First-principles data

CuCrO2 (R-3m), temperature: 300, mass of: Cr, mass: 69.7 by Boltzmann equation in r2SCAN+U, with Cr's mass set to 69.7 -> average phonon linewidth-to-frequency ratio at 300 K from the r2SCAN+U Boltzmann transport equation with the mass of one element modified 0.99 %, κC/(κP + κC) at T = 300 K (phonon BTE, r2SCAN+U, mass substitution on one element) 0.22 %, four-phonon scattering fraction for heat-carrying phonons at 300 K (BTE, r2SCAN+U, one element's mass changed) 20.3 %, Λ50 at 300 K (phonon BTE, r2SCAN+U, mass of one element changed) 127.8 nm
Cd2Mn3O8 (C2/m), temperature: 300, mass of: Cd, mass: 300.0 by Boltzmann equation in r2SCAN+U, with Cd's mass set to 300 -> average phonon linewidth-to-frequency ratio at 300 K from the r2SCAN+U Boltzmann transport equation with the mass of one element modified 1.12 %, κC/(κP + κC) at T = 300 K (phonon BTE, r2SCAN+U, mass substitution on one element) 2.82 %, four-phonon scattering fraction for heat-carrying phonons at 300 K (BTE, r2SCAN+U, one element's mass changed) 5.9 %, Λ50 at 300 K (phonon BTE, r2SCAN+U, mass of one element changed) 68.6 nm
VO (Pmmn), temperature: 300, mass of: O, mass: 162.0 by Boltzmann equation in r2SCAN+U, with O's mass set to 162 -> average phonon linewidth-to-frequency ratio at 300 K from the r2SCAN+U Boltzmann transport equation with the mass of one element modified 0.99 %, κC/(κP + κC) at T = 300 K (phonon BTE, r2SCAN+U, mass substitution on one element) 0.36 %, four-phonon scattering fraction for heat-carrying phonons at 300 K (BTE, r2SCAN+U, one element's mass changed) 6.5 %, Λ50 at 300 K (phonon BTE, r2SCAN+U, mass of one element changed) 69.6 nm
SrMnO2I (Cmcm), temperature: 300, mass of: I, mass: 35.5 by Boltzmann equation in r2SCAN+U, with I's mass set to 35.5 -> average phonon linewidth-to-frequency ratio at 300 K from the r2SCAN+U Boltzmann transport equation with the mass of one element modified 1.78 %, κC/(κP + κC) at T = 300 K (phonon BTE, r2SCAN+U, mass substitution on one element) 4.14 %, four-phonon scattering fraction for heat-carrying phonons at 300 K (BTE, r2SCAN+U, one element's mass changed) 10.2 %, Λ50 at 300 K (phonon BTE, r2SCAN+U, mass of one element changed) 13.0 nm
LaCrPO6 (Cc), temperature: 300, mass of: P, mass: 121.8 by Boltzmann equation in r2SCAN+U, with P's mass set to 121.8 -> average phonon linewidth-to-frequency ratio at 300 K from the r2SCAN+U Boltzmann transport equation with the mass of one element modified 2.75 %, κC/(κP + κC) at T = 300 K (phonon BTE, r2SCAN+U, mass substitution on one element) 12.71 %, four-phonon scattering fraction for heat-carrying phonons at 300 K (BTE, r2SCAN+U, one element's mass changed) 4.7 %, Λ50 at 300 K (phonon BTE, r2SCAN+U, mass of one element changed) 18.1 nm
CuMg2V2O8 (P21/c), temperature: 300, mass of: Mg, mass: 63.5 by Boltzmann equation in r2SCAN+U, with Mg's mass set to 63.5 -> average phonon linewidth-to-frequency ratio at 300 K from the r2SCAN+U Boltzmann transport equation with the mass of one element modified 1.91 %, κC/(κP + κC) at T = 300 K (phonon BTE, r2SCAN+U, mass substitution on one element) 6.92 %, four-phonon scattering fraction for heat-carrying phonons at 300 K (BTE, r2SCAN+U, one element's mass changed) 6.9 %, Λ50 at 300 K (phonon BTE, r2SCAN+U, mass of one element changed) 64.9 nm
Mn5(AsO4)3Cl (P63/m), temperature: 300, mass of: Cl, mass: 195.0 by Boltzmann equation in r2SCAN+U, with Cl's mass set to 195 -> average phonon linewidth-to-frequency ratio at 300 K from the r2SCAN+U Boltzmann transport equation with the mass of one element modified 3.51 %, κC/(κP + κC) at T = 300 K (phonon BTE, r2SCAN+U, mass substitution on one element) 22.53 %, four-phonon scattering fraction for heat-carrying phonons at 300 K (BTE, r2SCAN+U, one element's mass changed) 7.9 %, Λ50 at 300 K (phonon BTE, r2SCAN+U, mass of one element changed) 25.5 nm
Mg2Ni2Ta2O9 (P-3c1), temperature: 300, grain: 50, mass of: Ta, mass: 41.5 by Boltzmann equation in r2SCAN+U, with Ta's mass set to 41.5 -> average phonon linewidth-to-frequency ratio at 300 K from the r2SCAN+U Boltzmann transport equation with the mass of one element modified 1.70 %, κC/(κP + κC) at T = 300 K (phonon BTE, r2SCAN+U, mass substitution on one element) 7.48 %, four-phonon scattering fraction for heat-carrying phonons at 300 K (BTE, r2SCAN+U, one element's mass changed) 4.0 %, Λ50 at 300 K (phonon BTE, r2SCAN+U, mass of one element changed) 42.6 nm
tetragonal spinel CoMn2O4, temperature: 300, mass of: Co, mass: 24.3 by Boltzmann equation in r2SCAN+U, with Co's mass set to 24.3 -> average phonon linewidth-to-frequency ratio at 300 K from the r2SCAN+U Boltzmann transport equation with the mass of one element modified 1.04 %, κC/(κP + κC) at T = 300 K (phonon BTE, r2SCAN+U, mass substitution on one element) 2.57 %, four-phonon scattering fraction for heat-carrying phonons at 300 K (BTE, r2SCAN+U, one element's mass changed) 4.9 %, Λ50 at 300 K (phonon BTE, r2SCAN+U, mass of one element changed) 105.7 nm
Ni2Ge3O8 (C2/m), temperature: 300, grain: 50, mass of: Ni, mass: 235.0 by Boltzmann equation in r2SCAN+U, with Ni's mass set to 235 -> average phonon linewidth-to-frequency ratio at 300 K from the r2SCAN+U Boltzmann transport equation with the mass of one element modified 1.36 %, κC/(κP + κC) at T = 300 K (phonon BTE, r2SCAN+U, mass substitution on one element) 2.40 %, four-phonon scattering fraction for heat-carrying phonons at 300 K (BTE, r2SCAN+U, one element's mass changed) 3.5 %, Λ50 at 300 K (phonon BTE, r2SCAN+U, mass of one element changed) 135.8 nm
γ-Fe2WO6, temperature: 300, mass of: W, mass: 55.9 by Boltzmann equation in r2SCAN+U, with W's mass set to 55.9 -> average phonon linewidth-to-frequency ratio at 300 K from the r2SCAN+U Boltzmann transport equation with the mass of one element modified 2.70 %, κC/(κP + κC) at T = 300 K (phonon BTE, r2SCAN+U, mass substitution on one element) 14.98 %, four-phonon scattering fraction for heat-carrying phonons at 300 K (BTE, r2SCAN+U, one element's mass changed) 5.8 %, Λ50 at 300 K (phonon BTE, r2SCAN+U, mass of one element changed) 34.6 nm
Ba2Cu7(AsO4)6 (P-1), temperature: 300, grain: 50, mass of: Ba, mass: 300.0 by Boltzmann equation in r2SCAN+U, with Ba's mass set to 300 -> average phonon linewidth-to-frequency ratio at 300 K from the r2SCAN+U Boltzmann transport equation with the mass of one element modified 2.80 %, κC/(κP + κC) at T = 300 K (phonon BTE, r2SCAN+U, mass substitution on one element) 23.94 %, four-phonon scattering fraction for heat-carrying phonons at 300 K (BTE, r2SCAN+U, one element's mass changed) 16.0 %, Λ50 at 300 K (phonon BTE, r2SCAN+U, mass of one element changed) 31.7 nm